Simulation summary

1. CdHfBi [Fmmm, #69]: r2SCAN density of electronic states g(E) within roughly 0.4 eV on either side of the Fermi level 0.453 states/eV per atom
2. HfZrAg [P4/nmm], neutral Zr vacancy, 24-atom cell: HSE06 density of electronic states g(E) within roughly 0.4 eV on either side of the Fermi level 0.753 states/eV per atom